r2SCAN+rVV10 predicts that monoclinic C12H14Cl2O4 in C2/c has a Vzz(Cl) of 36.8 ×10²¹ V/m², an EFG asymmetry (Cl) of 0.19, a size of the Cl NMR quadrupolar coupling CQ of 72.7 MHz and a highest ν_NQR(Cl) of 36.6 MHz. DFT-r2SCAN predicts that trigonal Nb2O9Ra3Yb in P-3m1 has a modulus of the Yb atomic spin moment with SO coupling of 0.25 μB and a net spin magnetic moment including spin–orbit interaction of 0.02 μB per formula unit. DFT-r2SCAN predicts that monoclinic Ag3Pd4Zn2 in C2/m has a ⟨V_Bader⟩(Pd) of 16.7 Å^3, a ⟨V_Bader⟩(Ag) of 15.7 Å^3 and a ⟨V_Bader⟩(Zn) of 12.1 Å^3. DFT-r2SCAN gives monoclinic AuPtZn in P2/m an unscreened Drude plasma frequency ħω_p of 6.68 eV, a smallest principal Drude plasma energy ħω_p of 5.79 eV, a −Re(ε)/Im(ε) at a wavelength of 633 nm of 0.50, a solar absorptance αs (opaque) of 33 %, a T_lum (film thickness 10 nm) of 27 % and a width of the photon-energy range with hyperbolic dispersion of 0.00 eV.